Relaxed structures from a DFT study of interstitial O near the interface of amorphous HfO2 on amorphous InGaZn4O7

They can include metastable forms and reference structures, such as a clean host or a free molecule. Learned potentials proposed many of the starting structures, and made any amorphous part.

A periodic cell (Ga11Hf40In11O158Zn44, charge +1, net moment 1 μB), relaxed in HSE06:
264
Lattice="11 0 0 0 11 0 0 0 26.5684" pbc="T T T"
O 4.417 8.681 0.08
O 7.096 8.946 0.384
O 2.986 6.495 0.623
O 10.973 7.161 0.562
In 1.516 2.5 0.839
O 9.664 9.539 0.944
Zn 7.705 6.398 1.109
Zn 0.167 10.782 1.065
Zn 5.911 1.732 1.277
O 6.557 8.132 1.253
O 1.32 4.466 1.43
O 6.157 5.261 1.358
Zn 2.881 8.367 1.41
O 1.882 9.969 1.496
O 5.288 10.829 1.476
In 7.964 10.603 1.586
Zn 4.483 6.032 1.946
O 10.93 1.573 2.043
Zn 3.392 0.059 2.065
Zn 10.209 7.952 2.217
O 7.877 1.456 2.382
O 2.696 1.839 2.437
O 5.501 2.92 2.699
O 8.94 4.094 2.705
O 8.552 7.076 2.69
Ga 9.393 2.349 2.811
Zn 6.942 4.134 2.788
Zn 5.401 9.188 2.81
O 4.176 7.749 2.883
Zn 1.539 5.15 3.175
O 7.1 9.936 3.517
O 3.537 5.351 3.589
Zn 1.07 1.82 3.707
In 3.788 3.181 3.734
O 0.203 6.471 3.693
O 10.304 9.147 3.951
O 4.109 10.527 3.954
In 9.081 5.684 4.144
Zn 5.867 0.378 4.354
O 1.774 3.51 4.41
O 10.048 1.857 4.543
O 7.129 4.833 4.646
Ga 3.619 6.972 4.639
O 2.241 8.355 4.63
Zn 8.288 8.838 4.643
Ga 0.464 7.923 4.787
Zn 10.255 10.933 4.754
O 1.384 0.306 5.093
O 5.007 2.081 5.124
Ga 2.835 10.027 5.148
Zn 6.388 3.352 5.565
O 8.309 7.199 5.656
O 5.101 7.397 5.654
Zn 1.084 4.684 5.873
O 10.078 4.957 5.873
Zn 9.619 3.057 6.126
Zn 6.552 6.141 6.069
O 8.936 10.353 6.086
O 2.454 6.08 6.219
O 6.093 10.845 6.321
Ga 1.245 1.368 6.642
O 0.127 7.899 6.586
O 7.828 2.399 6.739
Zn 5.406 8.979 6.74
Zn 4.726 1.244 6.823
Ga 7.747 0.494 6.941
O 0.535 3.016 6.918
O 5.396 4.533 6.919
O 3.398 9.563 6.874
In 9.484 6.568 7.331
O 2.888 1.148 7.433
Zn 10.289 9.555 7.396
Zn 3.733 5.293 7.511
Zn 2 7.642 7.567
O 0.095 0.351 7.667
O 7.666 5.533 7.997
O 6.369 8.35 8.353
O 5.284 2.023 8.523
In 6.602 3.679 8.457
Ga 2.703 10.473 8.47
O 7.731 0.255 8.744
Zn 0.672 3.902 8.72
O 10.712 5.584 8.732
O 9.428 8.395 8.743
O 3.488 6.916 8.842
O 1.443 9.14 8.771
O 2.642 4.166 8.903
Zn 3.344 2.366 9.214
Ga 0.261 0.935 9.422
Zn 4.661 8.362 9.464
In 6.771 6.475 9.613
O 4.21 10.256 9.609
Zn 5.763 0.544 9.652
O 2.055 0.776 9.829
O 10.713 2.605 9.804
In 7.742 9.35 9.792
O 5.372 4.922 10.034
In 10.972 8.965 10.307
Zn 8.282 1.367 10.424
O 7.383 3.136 10.414
O 10.134 10.889 10.368
In 3.319 5.53 10.459
Ga 10.302 5.939 10.461
O 8.455 6.136 10.877
O 6.089 8.005 10.851
O 4.087 2.099 11.041
O 0.558 7.141 11.04
O 6.943 10.986 11.094
Zn 5.578 3.365 11.371
O 8.963 8.875 11.48
In 3.325 10.994 11.536
Zn 8.445 4.289 11.638
O 10.442 4.572 11.711
Zn 10.778 2.64 11.763
O 1.59 9.814 11.913
O 3.72 6.949 12.033
O 2.318 4.619 12.079
Zn 2.063 7.968 12.17
Zn 9.424 10.635 12.232
O 9.093 1.616 12.286
Zn 2.753 2.684 12.4
Zn 8.309 7.405 12.545
Ga 5.176 7.97 12.558
O 4.718 9.756 12.575
Zn 6.373 10.799 12.939
O 1.025 1.845 12.971
Zn 0.552 5.463 13.088
O 5.145 4.027 13.17
O 6.544 7.05 13.414
O 3.719 0.951 13.451
O 8.18 4.116 13.557
Zn 3.481 5.105 13.636
Zn 1.033 10.88 13.695
O 6.538 1.631 13.773
Ga 8.266 2.286 13.848
O 1.384 7.138 13.77
O 9.549 6.672 13.885
O 10.194 9.989 13.876
Zn 6.49 5.107 13.966
Zn 10.737 8.139 14.337
O 7.159 9.605 14.286
O 2.95 3.207 14.407
O 10.92 4.279 14.644
Zn 4.064 10.273 14.604
Hf 4.804 2.244 14.676
O 4.505 8.221 14.718
O 2.169 9.74 14.886
Hf 1.126 2.701 14.982
O 9.284 1.54 15.181
Hf 9.268 5.275 15.352
O 3.087 5.771 15.434
Hf 2.564 7.73 15.415
Hf 8.732 10.34 15.378
Hf 6.496 7.863 15.522
O 0.961 0.872 15.604
O 7.253 5.913 15.609
O 4.761 0.701 16.013
O 5.089 3.782 16.033
O 8.46 8.361 16.114
O 8.175 3.784 16.233
O 0.632 7.949 16.159
O 7.526 0.466 16.56
O 10.242 10.006 16.62
O 1.809 3.32 16.809
Hf 1.295 10.286 16.867
O 5.361 6.575 17.008
O 5.858 9.107 17.014
Hf 3.363 4.636 17.107
O 9.798 6.039 17.141
Hf 8.711 2.085 17.211
O 2.885 8.779 17.182
Hf 6.565 4.723 17.359
Hf 10.082 8.051 17.464
Hf 5.827 0.072 17.666
O 10.223 3.513 18.05
O 1.914 0.706 18.09
Hf 4.453 7.935 18.177
O 10.113 1.038 18.3
O 7.214 2.856 18.316
O 2.948 6.227 18.305
Hf 0.877 2.309 18.511
O 4.852 4.262 18.488
O 0.312 9.403 18.649
O 7.645 5.825 18.743
O 8.732 8.671 18.923
O 7.451 0.268 19.023
O 4.697 9.887 18.965
O 5.065 1.49 19.217
O 2.283 3.8 19.213
Hf 9.516 5.092 19.175
O 0.283 6.875 19.348
Hf 9.327 10.613 19.569
O 5.593 7.412 19.826
Hf 4.144 3.227 20.074
Hf 1.829 5.691 20.054
Hf 7.159 1.974 20.296
Hf 7.625 7.658 20.255
O 8.606 3.627 20.368
Hf 1.021 8.764 20.381
O 0.579 1.998 20.518
O 2.72 7.572 20.612
O 2.362 10.297 20.609
Hf 4.321 10.968 20.56
O 10.902 4.67 20.722
O 8.935 1.12 20.846
O 8.963 6.395 20.892
O 5.859 3.416 21.09
O 10.826 10.338 21.058
O 3.287 1.666 21.165
O 3.534 5 21.184
O 8.318 9.503 21.309
O 6.127 0.508 21.435
Hf 9.96 2.732 21.563
Hf 4.651 7.38 21.664
Hf 1.532 0.723 21.83
O 4.711 9.426 21.87
O 6.697 7.927 22.133
O 10.879 7.977 22.087
O 1.356 5.953 22.302
Hf 10.194 5.88 22.411
Hf 6.62 9.984 22.649
O 7.816 2.531 22.663
O 5.661 5.894 22.714
Hf 6.5 4.077 22.928
Hf 9.879 9.864 22.879
O 10.797 1.158 22.967
O 1.693 3.256 22.971
O 1.47 9.735 23.021
Hf 2.898 4.702 23.123
O 10.247 3.946 23.193
O 8.214 5.495 23.349
O 3.511 7.317 23.345
Hf 1.478 7.708 23.479
O 4.571 3.514 23.61
O 8.246 10.884 23.573
O 2.365 0.957 23.749
O 8.739 8.3 23.878
Hf 7.065 7.046 24.097
O 5.654 0.65 24.244
O 6 8.912 24.446
Hf 0.449 2.531 24.496
O 10.922 6.752 24.495
Hf 7.728 1.546 24.597
Hf 3.97 1.925 24.786
O 2.418 5.726 24.835
O 10.72 9.662 24.806
O 7.104 3.593 24.923
Zn 9.063 4.248 24.901
Hf 1.763 10.455 24.991
O 9.474 2.161 25.126
O 5.584 6.162 25.322
O 2.141 8.461 25.269
Hf 3.894 7.212 25.444
O 2.313 2.947 25.549
O 10.918 4.18 25.722
Hf 9.789 8.073 25.677
O 3.585 0.094 25.795
O 8.287 6.686 25.867
Hf 5.468 10.296 25.93
O 0.768 0.91 26.047
Zn 5.802 4.358 26.204
O 7.193 0.505 26.349
O 4.965 2.602 26.375
Hf 1.077 5.661 26.391

A periodic cell (Ga11Hf40In11O158Zn44, charge +1, net moment 1 μB), relaxed in HSE06:
264
Lattice="11 0 0 0 11 0 0 0 26.5684" pbc="T T T"
O 4.477 8.607 0.111
O 10.952 7.182 0.546
O 7.075 8.772 0.488
O 2.966 6.504 0.586
In 1.522 2.513 0.812
Zn 7.611 6.606 1.053
O 9.651 9.605 1.084
Zn 0.152 10.813 1.101
Zn 5.761 1.707 1.194
O 6.152 5.383 1.346
O 1.349 4.478 1.399
Zn 2.866 8.375 1.368
O 1.867 9.967 1.511
O 5.247 10.779 1.529
In 7.922 10.609 1.713
Zn 4.448 6.068 1.919
Zn 3.358 0.044 2.117
O 10.912 1.604 2.067
Zn 10.186 7.987 2.222
O 2.709 1.857 2.407
O 5.536 2.939 2.604
O 8.933 4.045 2.721
Zn 6.948 4.189 2.731
O 8.516 7.095 2.653
O 7.882 1.282 2.877
Ga 9.384 2.312 2.942
O 4.145 7.767 2.862
Zn 5.312 9.207 2.966
Zn 1.538 5.153 3.154
O 7.053 9.793 3.521
O 3.547 5.366 3.562
Zn 1.099 1.842 3.703
In 3.829 3.206 3.685
O 0.204 6.49 3.665
O 10.307 9.15 3.984
O 4.149 10.59 4.003
In 9.081 5.692 4.106
Zn 6.026 0.499 4.256
O 1.815 3.53 4.389
O 10.159 1.879 4.629
O 7.117 4.877 4.598
Ga 3.613 6.97 4.646
O 2.257 8.377 4.633
Zn 8.308 8.834 4.67
Ga 0.482 7.928 4.782
Zn 10.285 10.94 4.774
O 1.417 0.314 5.089
O 5.06 2.145 5.074
Ga 2.862 10.045 5.166
Zn 6.438 3.397 5.559
O 5.122 7.444 5.601
O 8.33 7.186 5.653
O 10.105 4.972 5.843
Zn 1.115 4.692 5.854
Zn 6.556 6.177 6.033
O 8.948 10.358 6.088
Zn 9.663 3.084 6.171
O 2.491 6.092 6.189
O 6.128 10.893 6.258
Ga 1.266 1.39 6.626
O 0.156 7.899 6.586
O 7.86 2.43 6.743
Zn 5.44 9.024 6.702
Zn 4.752 1.273 6.758
Ga 7.766 0.517 6.929
O 0.591 3.05 6.932
O 5.435 4.578 6.913
O 3.422 9.556 6.885
In 9.514 6.565 7.317
O 2.921 1.154 7.401
Zn 10.318 9.565 7.391
Zn 3.76 5.312 7.505
O 0.103 0.381 7.649
Zn 2.029 7.671 7.559
O 7.713 5.528 8.005
O 6.381 8.367 8.318
In 6.629 3.689 8.45
O 5.302 2.038 8.485
Ga 2.728 10.493 8.46
O 7.734 0.27 8.731
Zn 0.713 3.921 8.733
O 10.742 5.595 8.724
O 9.44 8.412 8.734
O 3.504 6.928 8.813
O 1.447 9.174 8.757
O 2.68 4.184 8.904
Zn 3.375 2.377 9.19
Ga 0.28 0.953 9.407
Zn 4.68 8.371 9.438
Zn 5.779 0.565 9.631
In 6.8 6.491 9.589
O 4.229 10.267 9.605
O 2.078 0.8 9.805
O 10.738 2.623 9.801
In 7.751 9.367 9.779
O 5.403 4.94 10.035
In 10.973 8.987 10.29
Zn 8.304 1.366 10.425
O 7.398 3.135 10.409
Ga 10.321 5.953 10.45
O 10.145 10.919 10.363
In 3.352 5.548 10.454
O 6.134 8.035 10.821
O 8.476 6.145 10.866
O 4.105 2.11 11.027
O 0.566 7.165 11.02
O 6.952 0.003 11.085
Zn 5.594 3.372 11.365
In 3.349 0.005 11.524
O 8.982 8.899 11.472
Zn 8.468 4.294 11.616
O 10.466 4.581 11.696
Zn 10.789 2.642 11.759
O 3.734 7.037 11.928
O 1.599 9.845 11.904
O 2.362 4.636 12.093
Zn 2.064 7.992 12.14
Zn 9.451 10.643 12.245
O 9.108 1.618 12.294
Zn 2.765 2.683 12.394
Zn 8.325 7.42 12.518
Ga 5.199 7.992 12.521
O 4.746 9.776 12.575
Zn 6.407 10.808 12.94
O 1.036 1.847 12.967
Zn 0.583 5.453 13.075
O 5.149 4.021 13.174
O 3.732 0.962 13.441
O 6.559 7.067 13.382
O 8.182 4.114 13.532
Zn 3.478 5.047 13.693
O 1.404 7.135 13.737
Zn 1.047 10.879 13.688
O 6.549 1.632 13.787
Ga 8.276 2.284 13.853
Zn 6.494 5.127 13.922
O 9.552 6.673 13.856
O 10.205 9.984 13.897
Zn 10.745 8.123 14.327
O 7.179 9.616 14.303
O 2.945 3.187 14.417
O 10.923 4.266 14.619
Zn 4.076 10.27 14.583
Hf 4.81 2.239 14.684
O 4.52 8.209 14.697
O 2.183 9.738 14.868
Hf 1.117 2.683 14.988
O 9.294 1.541 15.19
Hf 9.251 5.257 15.296
Hf 2.58 7.726 15.376
Hf 8.76 10.316 15.418
O 3.07 5.761 15.458
Hf 6.515 7.871 15.508
O 0.959 0.852 15.608
O 7.234 5.911 15.576
O 4.767 0.689 16.009
O 5.064 3.776 16.049
O 0.642 7.93 16.13
O 8.472 8.346 16.12
O 8.146 3.775 16.205
O 7.548 0.447 16.597
O 10.261 9.974 16.684
O 1.796 3.301 16.815
Hf 1.308 10.25 16.862
O 5.363 6.57 17
O 5.869 9.1 17.022
Hf 3.336 4.636 17.141
O 9.757 6.003 17.073
O 2.907 8.762 17.14
Hf 8.714 2.099 17.203
Hf 6.555 4.732 17.337
Hf 10.131 7.977 17.487
Hf 5.818 0.062 17.669
O 1.886 0.673 18.108
O 10.206 3.496 18.052
Hf 4.455 7.933 18.157
O 10.082 1.019 18.323
O 7.212 2.852 18.31
O 2.938 6.234 18.349
Hf 0.855 2.283 18.518
O 4.85 4.28 18.495
O 0.452 9.252 18.645
O 7.647 5.848 18.728
O 8.774 8.657 18.936
O 4.654 9.898 18.961
O 7.394 0.237 19.068
O 5.062 1.5 19.221
O 2.26 3.806 19.202
Hf 9.529 5.105 19.16
O 0.146 6.656 19.198
Hf 9.264 10.617 19.594
O 5.559 7.397 19.817
Hf 4.133 3.25 20.078
Hf 1.761 5.674 20.061
Hf 7.61 7.632 20.218
Hf 7.135 1.988 20.285
O 8.572 3.627 20.396
O 0.533 2.009 20.518
Hf 1.063 8.87 20.453
Hf 4.32 10.996 20.566
O 2.639 7.548 20.674
O 2.358 10.366 20.693
O 10.855 4.647 20.772
O 8.892 1.133 20.869
O 8.927 6.387 20.901
O 5.85 3.418 21.102
O 10.783 10.366 21.054
O 3.281 1.709 21.152
O 3.467 4.942 21.228
O 8.289 9.511 21.315
O 6.099 0.533 21.48
Hf 9.923 2.75 21.584
Hf 4.631 7.362 21.662
O 4.719 9.414 21.826
Hf 1.518 0.828 21.888
O 10.901 7.929 22.032
O 6.682 7.905 22.103
O 1.322 5.875 22.329
Hf 10.135 5.88 22.437
Hf 6.616 9.967 22.631
O 7.791 2.507 22.738
O 5.635 5.878 22.707
O 1.583 3.068 22.892
Hf 9.884 9.834 22.89
O 10.759 1.13 23.029
Hf 6.46 4.045 22.956
O 1.334 9.706 23.03
Hf 2.773 4.547 23.125
O 10.189 3.942 23.252
O 8.148 5.437 23.318
O 3.509 7.384 23.342
Hf 1.48 7.659 23.454
O 4.511 3.458 23.591
O 8.227 10.831 23.634
O 2.492 0.817 23.722
O 8.787 8.173 23.764
Hf 7.038 7.013 24.029
O 5.676 0.652 24.348
O 5.925 8.87 24.403
Hf 0.302 2.552 24.548
O 10.925 6.723 24.479
Hf 7.71 1.535 24.631
Hf 3.962 1.873 24.799
O 2.414 5.71 24.791
O 10.665 9.648 24.86
O 7.049 3.568 24.973
Zn 8.965 4.399 25.034
Hf 1.738 10.428 24.993
O 9.42 2.149 25.253
O 5.587 6.148 25.295
O 2.134 8.449 25.262
O 2.229 2.943 25.444
Hf 3.904 7.203 25.403
Hf 9.758 8.033 25.653
O 3.596 0.041 25.843
O 10.856 4.216 25.759
O 8.32 6.502 25.812
O 7.814 9.108 26.015
Hf 5.47 10.238 25.99
O 0.771 0.905 26.057
Zn 5.765 4.381 26.237
O 4.797 2.698 26.403
Hf 1.068 5.686 26.371
O 7.108 0.622 26.55

A periodic cell (Ga11Hf40In11O158Zn44), relaxed in HSE06:
264
Lattice="11 0 0 0 11 0 0 0 26.5684" pbc="T T T"
O 7.22 1.605 0.146
O 4.294 8.645 0.055
O 10.957 7.074 0.524
O 2.931 6.455 0.589
In 1.664 2.488 0.805
O 9.735 9.424 0.89
O 6.672 8.892 0.951
Zn 7.317 7.04 1.103
Zn 0.124 10.811 1.052
Zn 5.531 1.877 1.253
O 6.146 5.485 1.346
O 1.325 4.436 1.404
Zn 2.767 8.327 1.397
O 1.827 9.955 1.503
O 5.202 10.983 1.476
In 7.984 10.263 1.744
Zn 4.393 6.027 1.927
O 0.084 1.612 2.008
Zn 3.326 10.997 2.149
Zn 10.197 7.844 2.179
O 2.813 1.865 2.424
Zn 5.426 9.092 2.591
O 5.602 3.024 2.732
O 8.943 3.999 2.668
Zn 6.984 4.309 2.669
Ga 9.551 2.319 2.831
O 8.446 7.139 2.76
O 4.11 7.757 2.831
O 8.548 0.798 2.929
Zn 1.51 5.11 3.167
O 3.514 5.36 3.578
O 0.158 6.476 3.64
Zn 1.155 1.756 3.737
O 6.939 9.767 3.652
In 3.842 3.203 3.758
O 10.194 9.125 3.909
O 4.075 10.449 3.947
In 9.102 5.617 4.121
Zn 9.674 0.019 4.439
Zn 5.801 0.199 4.44
O 1.823 3.509 4.404
Zn 8.199 8.528 4.416
O 10.229 1.953 4.595
O 7.149 4.816 4.599
Ga 3.593 6.981 4.619
O 2.192 8.328 4.615
Ga 0.393 7.965 4.749
O 1.506 0.324 5.088
O 5.035 2.034 5.1
Ga 2.816 9.99 5.161
Zn 6.43 3.31 5.491
O 5.089 7.37 5.629
O 8.303 7.101 5.675
Zn 1.125 4.638 5.887
O 10.122 4.942 5.862
Zn 6.54 6.098 6.037
Zn 9.663 3.041 6.147
O 8.883 10.442 6.098
O 2.462 6.07 6.223
O 6.025 10.837 6.418
Ga 1.225 1.314 6.617
O 0.107 7.917 6.56
O 7.827 2.415 6.749
Zn 5.398 8.941 6.734
Zn 4.69 1.282 6.827
O 5.416 4.511 6.878
O 3.361 9.481 6.888
Ga 7.695 0.51 6.972
O 0.575 2.987 6.954
In 9.51 6.546 7.322
Zn 10.202 9.581 7.277
O 2.88 1.121 7.463
Zn 3.762 5.292 7.498
Zn 2.039 7.671 7.515
O 0.151 0.281 7.701
O 7.697 5.496 8.014
O 6.373 8.32 8.345
In 6.633 3.658 8.425
O 5.287 2.036 8.53
Ga 2.702 10.455 8.481
Zn 0.697 3.887 8.731
O 10.726 5.569 8.736
O 9.415 8.412 8.706
O 7.718 0.262 8.773
O 3.532 6.89 8.825
O 1.514 9.075 8.835
O 2.664 4.157 8.91
Zn 3.34 2.347 9.217
Ga 0.28 0.917 9.431
Zn 4.662 8.354 9.456
In 6.777 6.463 9.594
O 4.226 10.249 9.613
Zn 5.762 0.549 9.656
O 10.727 2.587 9.809
In 7.726 9.345 9.789
O 2.069 0.763 9.86
O 5.391 4.911 10.036
In 10.942 8.941 10.23
Zn 8.288 1.345 10.448
O 7.394 3.115 10.412
In 3.347 5.524 10.449
O 10.149 10.879 10.386
Ga 10.305 5.921 10.461
O 6.106 8 10.842
O 8.459 6.12 10.871
O 4.098 2.09 11.049
O 0.525 7.149 11.052
O 6.936 10.981 11.111
Zn 5.59 3.356 11.357
O 8.958 8.87 11.467
In 3.343 10.983 11.542
Zn 8.452 4.269 11.619
O 10.451 4.553 11.707
Zn 10.783 2.617 11.764
O 1.61 9.827 11.947
O 3.722 6.974 11.999
O 2.338 4.62 12.079
Zn 2.049 7.973 12.139
Zn 9.458 10.604 12.245
O 9.106 1.591 12.306
Zn 2.762 2.676 12.392
Zn 8.315 7.394 12.519
Ga 5.187 7.969 12.539
O 4.741 9.754 12.587
O 1.039 1.833 12.97
Zn 6.398 10.793 12.959
Zn 0.583 5.444 13.066
O 5.152 4.018 13.168
O 6.556 7.058 13.403
O 3.739 0.944 13.467
O 8.181 4.099 13.539
Zn 3.483 5.075 13.655
Zn 1.054 10.86 13.689
O 6.549 1.625 13.797
O 1.406 7.122 13.752
Ga 8.277 2.269 13.86
Zn 6.492 5.113 13.938
O 9.553 6.662 13.856
O 10.207 9.968 13.906
Zn 10.749 8.108 14.331
O 7.183 9.614 14.32
O 2.954 3.195 14.396
O 10.93 4.256 14.616
Zn 4.084 10.267 14.603
Hf 4.812 2.242 14.685
O 4.528 8.214 14.72
O 2.19 9.736 14.889
Hf 1.13 2.678 14.974
O 9.298 1.532 15.197
Hf 9.258 5.244 15.291
O 3.092 5.76 15.448
Hf 2.59 7.721 15.389
Hf 8.77 10.31 15.426
Hf 6.526 7.868 15.52
O 0.961 0.854 15.612
O 7.246 5.905 15.583
O 4.779 0.703 16.029
O 5.077 3.782 16.048
O 0.655 7.928 16.138
O 8.484 8.341 16.126
O 8.153 3.766 16.205
O 7.563 0.444 16.61
O 10.271 9.97 16.693
O 1.823 3.303 16.794
Hf 1.321 10.248 16.863
O 5.383 6.582 17.009
O 5.884 9.109 17.03
Hf 3.356 4.644 17.136
O 9.771 6 17.06
Hf 8.725 2.099 17.214
O 2.926 8.766 17.152
Hf 6.577 4.736 17.346
Hf 10.149 7.973 17.495
Hf 5.837 0.074 17.68
O 10.229 3.498 18.03
O 1.919 0.675 18.093
Hf 4.476 7.944 18.168
O 10.11 1.024 18.315
O 7.234 2.873 18.324
O 2.958 6.247 18.342
Hf 0.886 2.287 18.485
O 4.872 4.295 18.489
O 0.477 9.252 18.646
O 7.671 5.859 18.726
O 8.79 8.665 18.934
O 4.695 9.904 18.984
O 7.421 0.274 19.08
Hf 9.559 5.111 19.142
O 5.09 1.511 19.228
O 2.29 3.817 19.17
O 0.155 6.659 19.17
Hf 9.287 10.628 19.591
O 5.584 7.413 19.834
Hf 4.155 3.262 20.07
Hf 1.778 5.68 20.053
Hf 7.635 7.642 20.23
Hf 7.171 2.019 20.321
O 8.621 3.638 20.381
O 0.592 2.008 20.482
Hf 1.102 8.901 20.457
Hf 4.369 0.018 20.583
O 10.906 4.654 20.727
O 2.667 7.558 20.681
O 2.407 10.39 20.668
O 8.932 1.152 20.875
O 8.942 6.381 20.91
O 10.82 10.394 21.033
O 5.869 3.467 21.083
O 3.328 1.725 21.162
O 3.459 4.922 21.224
O 8.313 9.526 21.287
O 6.133 0.569 21.517
Hf 10.001 2.77 21.539
Hf 4.658 7.408 21.684
Hf 1.568 0.84 21.881
O 4.763 9.449 21.861
O 10.925 7.963 22.009
O 6.72 7.924 22.121
O 1.34 5.886 22.312
Hf 10.155 5.907 22.448
Hf 6.694 9.97 22.627
O 7.767 2.578 22.72
O 5.63 5.922 22.71
O 1.557 3.058 22.83
Hf 9.912 9.927 22.89
O 10.792 1.123 22.991
Hf 6.431 4.114 22.955
O 1.427 9.729 22.994
Hf 2.76 4.518 23.111
O 10.208 3.959 23.189
O 8.209 5.535 23.42
O 3.534 7.458 23.365
Hf 1.492 7.681 23.425
O 4.509 3.462 23.576
O 8.249 10.926 23.56
O 2.511 0.883 23.731
O 8.808 8.327 23.798
Hf 7.089 7.127 24.121
O 10.906 6.751 24.428
O 5.699 0.748 24.526
Hf 0.343 2.519 24.526
O 6.101 8.988 24.465
Hf 7.685 1.601 24.606
O 2.395 5.712 24.751
O 10.708 9.75 24.809
Hf 3.995 1.893 24.856
O 7.024 3.667 24.939
Zn 8.998 4.249 24.897
Hf 1.785 10.441 24.981
O 9.449 2.172 25.145
O 5.576 6.232 25.302
O 2.042 8.426 25.261
O 2.21 3.015 25.409
Hf 3.833 7.17 25.416
Hf 9.85 8.111 25.648
O 10.824 4.211 25.695
O 3.578 0.079 25.859
O 8.187 7.006 25.914
O 0.8 0.923 26.019
Hf 5.476 10.166 26.104
Zn 5.785 4.473 26.238
O 7.471 0.206 26.423
Hf 1.062 5.605 26.355
O 4.63 2.911 26.457
